Calculated properties

[HISS] Ga-on-Si substitutional defect near the amorphous SiO2/amorphous InGaZnO4 heterointerface, within a-SiO2, 0.3 Å beyond interface 2, first shell of 4 O (remark: one site in one model; the same calculation in HSE06 missed its lab check): transition level above valence band of amorphous InGaZnO4 (0/-1) = 1.39 eV